First-principles data

When CoHf$_2$N [Cmcm] (uniaxial strain ε = -1.6% along [010]) is calculated with r2SCAN, the density of states within about 0.2 eV of the Fermi level is 0.622 states/eV per atom, the energy relative to the unstrained cell is 2.709 meV/atom and the uniaxial stress, positive in tension is -4.045 GPa. We ran PBEsol on Ba$_2$HN$_2$ [C2/c] (-1% (001) biaxial strain) and found that its density of states within about 0.2 eV of the Fermi level is 0.395 states/eV per atom, its energy relative to the unstrained cell is 0.612 meV/atom and its mean in-plane stress, positive in tension is -0.586 GPa. We ran r2SCAN+D4 on Ca$_2$Ga$_4$Sr [Immm] (+2.4% (001) biaxial strain) and found that its density of states within about 0.2 eV of the Fermi level is 0.546 states/eV per atom, its energy relative to the unstrained cell is 7.657 meV/atom and its mean in-plane stress, positive in tension is 1.808 GPa. When RuPt [P4/mmm] (on the lattice of FePt) is calculated with HSE06, the density of states within about 0.2 eV of the Fermi level is 1.013 states/eV per atom and the mean Fermi velocity is 6.055 10⁵ m/s. When AlTlBi$_2$ [I-42d] is calculated with rev-vdW-DF2, the density of states within about 0.2 eV of the Fermi level is 0.123 states/eV per atom. We ran optB88-vdW on Ta$_4$W [R$\bar{3}$m] (using the V$_4$W cell parameters) and found that its density of states within about 0.2 eV of the Fermi level is 0.810 states/eV per atom. When L11 PdPt is calculated with OFR2, the density of states within about 0.2 eV of the Fermi level is 1.926 states/eV per atom and the mean Fermi velocity is 3.380 10⁵ m/s. When AuMg$_2$Ni [Fm$\bar{3}$m] is calculated with LDA, the density of states within about 0.2 eV of the Fermi level is 0.401 states/eV per atom and the mean Fermi velocity is 8.473 10⁵ m/s. We ran HSE06 on BaRh$_2$Sb [R$\bar{3}$m] and found that its density of states within about 0.2 eV of the Fermi level is 0.293 states/eV per atom, its mean Fermi velocity is 5.363 10⁵ m/s, its shear modulus (Hill average) is 28.90 GPa, its Young's modulus (Hill average) is 76.68 GPa, its elastic constant C11 is 172.1 GPa and its elastic constant C12 is 69.55 GPa. When Cu$_2$Pd$_2$Zn [I4/mmm] (using the Pd$_2$Au$_2$Zn cell parameters) is calculated with r2SCAN-L, the density of states within about 0.2 eV of the Fermi level is 0.309 states/eV per atom. We ran PBEsol on Mo3Au2 [I4/mmm] (on the lattice of Ta3Au2) and found that its density of states within about 0.2 eV of the Fermi level is 0.776 states/eV per atom. We ran HSE06 on Fe2CoPtNi2 [P4mm] (-0.8% biaxial strain in the (110) plane) (remark: doubtful: it relaxed to a cell whose proportions differ from the given one's by over 8%) and found that its density of states within about 0.2 eV of the Fermi level is 0.318 states/eV per atom, its spin polarisation near the Fermi level is -31.73 %, its largest spin moment on one atom is 3.456 μB and its mean in-plane stress, positive in tension is 2.077 GPa.